Calculated properties

InGaZnO4 in a low-density amorphous state at 5.24 g/cm³, O atom (bonded to 2 Ga and 1 Zn; 2.62 Å from the defect) at an O vacancy holding one H (charge -1; as H on metal; the missing O was bonded to 1 Ga and 2 Zn; nearest metals Zn at 1.6 Å, Ga at 1.7 Å, Zn at 2.1 Å, Zn at 2.8 Å and Zn at 3.7 Å); r2SCAN meta-GGA (remark: not checked against measurements; a learned potential made the glass; it may ionize in a larger cell; metals trap two of the electrons, and in HSE06 such forms are almost never as stable as charge +1; without the cell's charged background, about 0.2 eV higher per unit of positive charge; with the core hole its sign may differ); initial-state O 1s binding energy relative to the average for oxygen in the defect-free film -0.16 eV; ΔEB(O 1s, initial state) with respect to the same site in the defect-free cell -0.49 eV
non-crystalline Ga-Zn oxide of metal composition Ga:Zn = 1:1, O atom (bonded to 2 Ga and 1 Zn; 3.92 Å from the defect) at interstitial H (charge -1; as a hydroxyl; nearest metals Zn at 2.3 Å, Ga at 2.3 Å, Ga at 2.5 Å, Ga at 3.2 Å and Zn at 3.3 Å); r2SCAN meta-GGA (remark: not checked against measurements; a learned potential made the glass; it may ionize in a larger cell; metals trap two of the electrons, and in HSE06 such forms are almost never as stable as charge +1; includes a lasting rearrangement of the glass; without the cell's charged background, about 0.2 eV higher per unit of positive charge; with the core hole its sign may differ); initial-state O 1s binding energy relative to the average for oxygen in the defect-free film -0.24 eV; ΔEB(O 1s, initial state) with respect to the same site in the defect-free cell 0.04 eV
amorphous indium gallium zinc oxide with an atomic ratio of In:Ga:Zn = 1:3:2, O atom (bonded to 1 In, 1 Ga and 1 Zn; 2.21 Å from the defect) at interstitial H (charge -1; as a hydroxyl; nearest metals Zn at 2.4 Å, Zn at 2.5 Å, Ga at 2.5 Å, Zn at 2.8 Å and In at 3.1 Å); r2SCAN meta-GGA (remark: not checked against measurements; a learned potential made the glass; metals trap two of the electrons, and in HSE06 such forms are almost never as stable as charge +1; includes a lasting rearrangement of the glass; without the cell's charged background, about 0.2 eV higher per unit of positive charge; with the core hole its sign may differ); initial-state O 1s binding energy relative to the average for oxygen in the defect-free film -0.34 eV; ΔEB(O 1s, initial state) with respect to the same site in the defect-free cell -0.07 eV
amorphous In-Ga-Zn oxide (In:Ga:Zn = 2:1:2), O atom (bonded to 1 Ga and 3 Zn; 3.23 Å from the defect) at an O vacancy holding one H (charge +1; as H on metal; the missing O was bonded to 1 In, 1 Ga and 1 Zn; nearest metals Ga at 1.8 Å, Zn at 1.9 Å, In at 2.2 Å, In at 3.5 Å and Ga at 3.5 Å); r2SCAN meta-GGA (remark: not checked against measurements; a learned potential made the glass; without the cell's charged background, about 0.2 eV higher per unit of positive charge; with the core hole its sign may differ); initial-state O 1s binding energy relative to the average for oxygen in the defect-free film 0.18 eV; ΔEB(O 1s, initial state) with respect to the same site in the defect-free cell 0.12 eV